We ran HISS on a 2D slab of ZnSnS2 (P6_3mc) (1 layer) and found that its calculated bandgap energy is 1.67 eV.
When a slab cut parallel to the (010) plane of In6Mg5Sr (about 7 Å thick ({110} on the underlying tetragonal axes), with Al for the outermost In) is calculated with DFT (PBEsol), the vacuum work function is 3.82 eV.